First-principles data

compound & system & functional & remark & quadrupole coupling C_Q of ⁷¹Ga [MHz] \\
\hline
amorphous InGaZnO$_{4}$ (a-InGaZnO$_{4}$) & Ga atom (bonded to 4 O; 2.98 Å from the defect) at interstitial H (charge -1; as H on metal; nearest metals Zn at 1.6 Å, In at 2.0 Å, Zn at 2.5 Å, Zn at 2.5 Å and Ga at 3.0 Å) & HSE06 on r2SCAN geometries & such values missed their lab check; a learned potential made the glass; usually not the lowest form at this charge; the sign means little, as η is near 1 & 9.9 \\